Computed values

Q: What does HSE06@PBE give for a free-standing 2D crystal of Bi1 Sb1 Se1 Te2?
A: The electron affinity is 4.31 eV.

Task: estimate the revPBE result for a (100)-oriented Si2 Sn1 surface (space group C2/m, #12) (12.3 Å layer with hydrogen surface passivation).
Answer: electron affinity 3.77 eV

Q: What does HSEsol give for a (11-20)-oriented Ge1 Se1 Sn2 Te2 surface (space group P3m1, #156) (6.5 Å thick)?
A: The electron affinity is 4.15 eV.

Task: estimate the DFT-r2SCAN result for a (11-20)-oriented Ca3 S2 Se1 surface (space group P-6m2, #187) (4.0 Å thick).
Answer: electron affinity 2.21 eV